r²SCAN+rVV10 predicts that monoclinic TbAg(C2O4)(SO4)·H2O (C2/m) (remark: has imaginary modes) has a largest imaginary phonon frequency of -245 cm⁻¹, an upper limit of the phonon spectrum of 3749 cm⁻¹ and a zone-center wavenumber νLO of the highest longitudinal mode of 3749 cm⁻¹.
r2SCAN meta-GGA gives trigonal LiCaPO4 (P31c) (remark: has imaginary modes) a largest imaginary phonon frequency of -45 cm⁻¹, an upper limit of the phonon spectrum of 1143 cm⁻¹ and a zone-center wavenumber νLO of the highest longitudinal mode of 1143 cm⁻¹.
r²SCAN+U gives beta-FeMoO4 (remark: has imaginary modes) a largest imaginary phonon frequency of -94 cm⁻¹, an upper limit of the phonon spectrum of 991 cm⁻¹ and a zone-center wavenumber νLO of the highest longitudinal mode of 986 cm⁻¹.
r2SCAN meta-GGA predicts that La4AgO7 (C2/m) (remark: has imaginary modes) has a largest imaginary phonon frequency of -75 cm⁻¹.